Simulation summary

When the (1 0 0) surface plane of SrSeO3 (P2_1/m) (12.6 Å thick film) is calculated with DFT-r2SCAN, the mean distance to the nearest neighbour is 1.876 Å, the distance between the film's outermost nuclei is 11.39 Å and the shortest distance between two atoms is 1.693 Å. When a (11-20) slab of SrCuAs (slab thickness of about 8 Å, indexed in the ordered cell, As atoms nearest the surface replaced with Sb) is calculated with DFT-PBEsol, the mean distance to the nearest neighbour is 2.609 Å, the height between the outermost atoms is 6.789 Å and the distance from a replaced site to the nearest atom of the rest of the film is 2.433 Å. When the (1 1 0) surface plane of Y2RuCo (Fm-3m) (14.1 Å thick film) is calculated with DFT-PBEsol, the mean distance to the nearest neighbour is 2.794 Å, the distance between the film's outermost nuclei is 11.85 Å and the shortest distance between two atoms is 2.658 Å. We ran DFT-r2SCAN on the (10-11) surface plane of AlB2-type YB2 (P6/mmm) (20.5 Å thick film) and found that its mean distance to the nearest neighbour is 2.131 Å, its distance between the film's outermost nuclei is 18.58 Å and its shortest distance between two atoms is 1.802 Å. When the (11-20) surface plane of BaHfAs2 (R-3m) (8.0 Å thick film) is calculated with DFT-r2SCAN, the mean distance to the nearest neighbour is 2.768 Å, the distance between the film's outermost nuclei is 6.675 Å and the shortest distance between two atoms is 2.564 Å. We ran DFT-r2SCAN on the (1 1 0) surface plane of Ba4MgIn (P4/mmm) (9.0 Å thick film) and found that its mean distance to the nearest neighbour is 3.639 Å, its distance between the film's outermost nuclei is 6.111 Å and its shortest distance between two atoms is 3.581 Å. We ran DFT-r2SCAN on the (0 0 1) surface plane of Ti2Ga (Cmcm) (4.5 Å thick film) and found that its mean distance to the nearest neighbour is 2.687 Å, its distance between the film's outermost nuclei is 2.305 Å and its shortest distance between two atoms is 2.655 Å. We ran DFT-PBEsol on the (110) surface of GdPtSi (I41md) (11.6 Å film) and found that its mean distance to the nearest neighbour is 2.552 Å, its distance between the film's outermost nuclei is 10.07 Å and its shortest distance between two atoms is 2.324 Å. We ran DFT-r2SCAN on the (10-10) surface plane of LiTiTe2 (P-3m1) (10.1 Å thick film) and found that its mean distance to the nearest neighbour is 2.783 Å, its distance between the film's outermost nuclei is 9.315 Å and its shortest distance between two atoms is 2.654 Å. We ran DFT-r2SCAN on the (0 0 1) surface plane of TiGaAl (I4_1/amd) (18.0 Å thick film) and found that its mean distance to the nearest neighbour is 2.693 Å, its distance between the film's outermost nuclei is 16.36 Å and its shortest distance between two atoms is 2.658 Å. We ran DFT-HSE06 on the (100) surface of Pb5Se2Te3 (Immm) (8.9 Å film) (remark: doubtful: the cells may differ in a second way, such as a distortion that only some of them made, so their differences needn't come from the stated change) and found that its mean distance to the nearest neighbour is 2.930 Å and its shortest distance between two atoms is 2.840 Å. When the (0 0 1) surface plane of InSn2 (I4/mmm) (14.7 Å thick film) is calculated with DFT-r2SCAN, the mean distance to the nearest neighbour is 3.294 Å, the distance between the film's outermost nuclei is 12.16 Å and the shortest distance between two atoms is 3.294 Å. We ran DFT-r2SCAN on the (1 1 0) surface plane of TiAgZnIn (P4mm) (8.4 Å thick film) and found that its mean distance to the nearest neighbour is 2.744 Å, its distance between the film's outermost nuclei is 6.815 Å and its shortest distance between two atoms is 2.665 Å. We ran r2SCAN+D3(BJ) on a two-dimensional (2D) nanosheet of HfBiTe (R-3m) (4L) and found that its mean distance to the nearest neighbour is 2.905 Å, its height between the outermost atoms is 25.89 Å and its mean spacing of the layers is 7.342 Å. When the (10-11) surface of Ag2Al3 (R-3m) (10.2 Å film) is calculated with DFT-r2SCAN, the mean distance to the nearest neighbour is 2.698 Å, the distance between the film's outermost nuclei is 9.293 Å and the shortest distance between two atoms is 2.650 Å. When the (100) surface of TiMnSb (Pnma) (13.4 Å film) is calculated with DFT-r2SCAN (remark: doubtful), the mean distance to the nearest neighbour is 2.660 Å, the distance between the film's outermost nuclei is 11.64 Å and the shortest distance between two atoms is 2.533 Å. We ran DFT-r2SCAN on the (1 1 0) surface plane of CaYAuSn (F-43m) (10.3 Å thick film) and found that its mean distance to the nearest neighbour is 3.006 Å, its distance between the film's outermost nuclei is 8.359 Å and its shortest distance between two atoms is 2.924 Å. We ran HSE06+D3 on a two-dimensional (2D) nanosheet of SnTeS4 (C2/m) (2L) and found that its mean distance to the nearest neighbour is 2.579 Å, its height between the outermost atoms is 9.168 Å and its mean spacing of the layers is 6.161 Å. When the (11-20) surface plane of CaAgF3 (R3c) (5.9 Å thick film) is calculated with DFT-HSE06, the mean distance to the nearest neighbour is 2.221 Å, the distance between the film's outermost nuclei is 5.165 Å and the shortest distance between two atoms is 2.162 Å. When the (1 1 0) surface plane of CaMgY2 (P4/mmm) (5.3 Å thick film) is calculated with DFT-r2SCAN, the mean distance to the nearest neighbour is 3.378 Å, the distance between the film's outermost nuclei is 3.662 Å and the shortest distance between two atoms is 3.272 Å. We ran r2SCAN+D3(BJ) on a sheet of TaTe5 (Cmcm) (1 layer) and found that its mean distance to the nearest neighbour is 2.834 Å, its height between the outermost atoms is 4.803 Å, its lattice constant a is 3.794 Å and its lattice constant b is 14.00 Å. When the (1 0 0) surface plane of Cu3Al5 (C2/m) (4.6 Å thick film) is calculated with DFT-r2SCAN, the mean distance to the nearest neighbour is 2.480 Å, the distance between the film's outermost nuclei is 4.020 Å and the shortest distance between two atoms is 2.453 Å. When the (10-10) surface plane of PtAs (P6_3/mmc) (6.7 Å thick film) is calculated with DFT-r2SCAN, the mean distance to the nearest neighbour is 2.551 Å, the distance between the film's outermost nuclei is 5.326 Å and the shortest distance between two atoms is 2.530 Å. When the (1 0 0) surface plane of ZrPd5Ag2 (I4/mmm) (6.0 Å thick film) is calculated with DFT-r2SCAN, the mean distance to the nearest neighbour is 2.741 Å, the distance between the film's outermost nuclei is 4.241 Å and the shortest distance between two atoms is 2.697 Å. When the (1 0 0) surface plane of KMoPO5Cl (P4/nmm) (9.7 Å thick film) is calculated with DFT-HSE06, the mean distance to the nearest neighbour is 1.791 Å, the distance between the film's outermost nuclei is 8.891 Å and the shortest distance between two atoms is 1.479 Å. When the (0 0 1) surface plane of filled β-Mn-type Mo3Pd2N (10.2 Å thick film) is calculated with DFT-r2SCAN, the mean distance to the nearest neighbour is 2.231 Å, the distance between the film's outermost nuclei is 9.555 Å and the shortest distance between two atoms is 1.926 Å. When the (0 0 1) surface plane of Pt2Ni8Ga (C2/m) (10.9 Å thick film) is calculated with DFT-r2SCAN, the mean distance to the nearest neighbour is 2.454 Å, the distance between the film's outermost nuclei is 10.03 Å and the shortest distance between two atoms is 2.393 Å. When the (11-20) surface plane of HfZrSbAs (P-3m1) (7.7 Å thick film) is calculated with DFT-r2SCAN, the mean distance to the nearest neighbour is 2.671 Å, the distance between the film's outermost nuclei is 6.341 Å and the shortest distance between two atoms is 2.567 Å. We ran DFT-PBEsol on a (010) slab of ScTiGe4 (slab thickness of about 9 Å, indexed in the ordered cell, Sc atoms nearest the surface replaced with Lu) and found that its mean distance to the nearest neighbour is 2.628 Å, its height between the outermost atoms is 7.788 Å and its distance from a replaced site to the nearest atom of the rest of the film is 2.786 Å. We ran DFT-r2SCAN on the (0 1 0) surface plane of α-HfSb2 (18.7 Å thick film) and found that its mean distance to the nearest neighbour is 2.933 Å, its distance between the film's outermost nuclei is 18.07 Å and its shortest distance between two atoms is 2.887 Å. When the (1 1 0) surface plane of MgHfIr2 (P4/mmm) (9.1 Å thick film) is calculated with DFT-r2SCAN, the mean distance to the nearest neighbour is 2.692 Å, the distance between the film's outermost nuclei is 7.261 Å and the shortest distance between two atoms is 2.634 Å. We ran DFT-r2SCAN on the (0 1 0) surface plane of SrCa2In2Ge (Cmcm) (5.8 Å thick film) and found that its mean distance to the nearest neighbour is 3.040 Å, its distance between the film's outermost nuclei is 4.021 Å and its shortest distance between two atoms is 2.865 Å.